First-principles data

r²SCAN gives the O3-LiCrO2 (10-17) surface a surface energy of 1.3 J m⁻².
r²SCAN gives a (211) slab of Rh2O3(II) a surface energy of 2.0 J m⁻².
r²SCAN gives the (100) surface of Ca2Bi2O7 (C2/c) a surface energy of 1.4 J m⁻².
r²SCAN gives the OsSi4P4 (1-11) surface (P1) (remark: may be polar) a surface energy of 1.5 J m⁻².
r²SCAN predicts that the VNiPt (151) surface (Cmcm) has a surface energy of 2.3 J m⁻².
r²SCAN predicts that the Ta6BCN (10-10) surface (P312) has a surface energy of 3.3 J m⁻².
r²SCAN predicts that the ThSi (001) surface (Cmcm) has a surface energy of 1.2 J m⁻².
r²SCAN gives the Ti9In4C6 (0001) surface (R-3m) a surface energy of 0.5 J m⁻².
r²SCAN gives the Ti8SnO (001) surface (C2221) a surface energy of 1.8 J m⁻².
r2SCAN+rVV10 predicts that the Ag2PbMgS4 (112) surface (I-4) has a surface energy of 0.5 J m⁻².
r²SCAN predicts that the MgHgSi2P4 (101) surface (I-4) has a surface energy of 0.8 J m⁻².
r²SCAN predicts that the Ti3AlGeSi4 (023) surface (Cmc21) has a surface energy of 1.7 J m⁻².